First-principles data

ordered Mg0.2Cd0.6Zn0.2S0.6Se0.4 in Cm
functional: DFT-HSE06
energy of mixing ΔE_mix (reference states: Cd4ZnS3Se2 and Mg4ZnS3Se2, both in space group Cm): 7.152 meV per atom